r²SCAN shifted to the HSE06 gap+SOC gives YbSnI4 in No. 10 a static refractive index n(0) of 2.25, an ε_inf of 5.08, a real refractive index (589 nm) of 2.71, a static electronic birefringence of 0.184, a double refraction for 589 nm light of 0.617 and a direct absorption onset at α = 1 μm⁻¹ of 2.04 eV.